[r2SCAN] Ti2Ru6B (Fm-3m): ΔH_f = -0.34 eV atom⁻¹
[vdW-DF-cx] MoIr2 intermetallic (No. 141) (remark: doubtful: it includes the strain energy of another functional's geometry): ΔH_f = -0.29 eV atom⁻¹